compound & space group & system & theory & remark & result \\
\hline
Ti$_{3}$Al (trititanium aluminide) & P6$_{3}$/mmc & +1.8% [1$\bar{1}$00]/[0001] shear strain & r2SCAN meta-GGA & - & strain energy E$_{s}$ 1.146 meV/atom; τ 1.232 GPa \\
BaCaPb$_{4}$ & Pnma & (010)-plane biaxial strain: +3% & DFT (PBEsol) & doubtful & strain energy E$_{s}$ 11.33 meV/atom \\
AlGa4NP4 & R3m & -1.5% biaxial strain in the (0001) plane & DFT-LDA & - & strain energy E$_{s}$ 5.441 meV/atom; ⟨σ$_{∥}$⟩ (tension positive) -3.326 GPa \\
Pb3Sn3S4Se2 & P3m1 & -3% uniaxial strain along [11-20], other dimensions held & MACE-MPA-0 (machine-learned potential) & - & strain energy E$_{s}$ 6.073 meV/atom; uniaxial stress (+ tensile, − compressive) -2.462 GPa \\
W3VMn8 & P3m1 & +1.2% biaxial strain in the (0001) plane & PET-MAD-S 1.6 (machine-learned potential) & - & strain energy E$_{s}$ 3.756 meV/atom; ⟨σ$_{∥}$⟩ (tension positive) 4.154 GPa \\
Ti$_{6}$CoPt & I4/mmm & (001)-plane biaxial strain: -1% & r2SCAN meta-GGA & - & strain energy E$_{s}$ 1.957 meV/atom; ⟨σ$_{∥}$⟩ (tension positive) -1.913 GPa \\
Hf2NbS3Te3 & P3m1 & -2% biaxial strain in the (0001) plane & rev-vdW-DF2 & doubtful & strain energy E$_{s}$ 7.948 meV/atom \\
HgZn4S2Te3 & R3m & -1% biaxial strain in the (0001) plane & DFT (PBEsol) & - & strain energy E$_{s}$ 1.701 meV/atom; ⟨σ$_{∥}$⟩ (tension positive) -0.992 GPa \\
Mn$_{2}$CoSi$_{3}$ & Cmmm & uniaxially strained by +4.5% along [100], zero transverse strain & CHGNet 0.3.0 (machine-learned potential) & doubtful: it relaxed to a cell whose proportions differ from the given one's by over 8% & strain energy E$_{s}$ 10.34 meV/atom; uniaxial stress (+ tensile, − compressive) 3.946 GPa \\
HgInGa$_{4}$Se$_{8}$ & P$\bar{4}$2m & (001)-plane biaxial strain: -1% & r2SCAN meta-GGA & - & strain energy E$_{s}$ 0.444 meV/atom; ⟨σ$_{∥}$⟩ (tension positive) 0.473 GPa \\
MgTi$_{2}$TaO$_{6}$ & R3 & (0001)-plane biaxial strain: -1.6% & r2SCAN meta-GGA & - & strain energy E$_{s}$ 5.244 meV/atom; ⟨σ$_{∥}$⟩ (tension positive) -4.852 GPa \\
Sr$_{3}$BiO$_{6}$ & R$\bar{3}$ & -1% [0001] uniaxial strain & MACE-MPA-0 (machine-learned potential) & - & strain energy E$_{s}$ 0.455 meV/atom; uniaxial stress (+ tensile, − compressive) -0.841 GPa \\
NiAl4 & I4/m & +2.4% biaxial strain in the (001) plane & EAM (force field) & - & strain energy E$_{s}$ 4.276 meV/atom; ⟨σ$_{∥}$⟩ (tension positive) 1.920 GPa \\
Ag$_{3}$Pd$_{3}$Sn$_{2}$ & R3m & +4.5% [0001]/[1$\bar{1}$00] shear strain & MACE-MPA-0 (machine-learned potential) & - & strain energy E$_{s}$ 1.915 meV/atom; τ 0.774 GPa \\
Ag6SnSO8 & I41/amd & +1% biaxial strain in the (110) plane & GAM & - & strain energy E$_{s}$ 0.332 meV/atom; ⟨σ$_{∥}$⟩ (tension positive) 0.485 GPa \\
BaIrSiO6 & P312 & +4.5% shear strain between [0001] and [11-20] & DFT (PBEsol) & doubtful & strain energy E$_{s}$ 2.851 meV/atom; τ 1.461 GPa \\
L12 TiPd$_{3}$ & - & +2.4% equibiaxial strain in (111), other strain components zero & mBEEF & - & strain energy E$_{s}$ 22.32 meV/atom; ⟨σ$_{∥}$⟩ (tension positive) 9.998 GPa \\
AuIn & Pnma & +2.4% uniaxial strain along [100] & MACE-MPA-0 (machine-learned potential) & - & strain energy E$_{s}$ 0.683 meV/atom; uniaxial stress (+ tensile, − compressive) 0.422 GPa \\
CuFeBi & P4/nmm & +1.6% [001] uniaxial strain & PET-OMat-S (machine-learned potential) & - & strain energy E$_{s}$ 0.449 meV/atom; uniaxial stress (+ tensile, − compressive) 0.491 GPa \\
MgRuIn & Amm2 & (001)-plane biaxial strain: -2.4% & HSE06 hybrid DFT & - & strain energy E$_{s}$ 15.98 meV/atom; ⟨σ$_{∥}$⟩ (tension positive) -6.498 GPa \\
Si$_{2}$CN$_{4}$ & Aea2 & (010)-plane biaxial strain: -3% & DFT (PBEsol) & - & strain energy E$_{s}$ 12.58 meV/atom; ⟨σ$_{∥}$⟩ (tension positive) -5.099 GPa \\
Fe$_{4}$CoPd$_{2}$Ni & I4/mmm & +2.4% equibiaxial strain in (001), other strain components zero & DFT-LDA & - & strain energy E$_{s}$ 16.81 meV/atom; ⟨σ$_{∥}$⟩ (tension positive) 9.570 GPa \\
Nb2V3Mo & R-3m & -3% biaxial strain in the (0001) plane, other dimensions held & PET-OMAD-S (machine-learned potential) & - & strain energy E$_{s}$ 33.52 meV/atom; ⟨σ$_{∥}$⟩ (tension positive) -12.69 GPa \\
Fe$_{5}$Ge$_{2}$ & Ibam & +2% equibiaxial strain in (001), other strain components zero & SevenNet-0 (machine-learned potential) & - & strain energy E$_{s}$ 8.609 meV/atom; ⟨σ$_{∥}$⟩ (tension positive) 5.323 GPa \\